DFT results

monoclinic SnSiGe4N8 [Pm, No. 6] / hybrid DFT (HSE06) / formation enthalpy: -0.13 eV per atom
monoclinic KNa2SbSeS3 [Cm, No. 8] / r²SCAN+SOC / formation enthalpy: -1.00 eV per atom
hexagonal SrLiBi [P-6m2, No. 187] / PET-OMat-S (machine-learned potential) / formation enthalpy: -0.73 eV per atom
cubic Ba2SnNbO6 [Fm-3m, No. 225] / TPSS (remark: doubtful: it includes the strain energy of another functional's geometry) / formation enthalpy: -2.51 eV per atom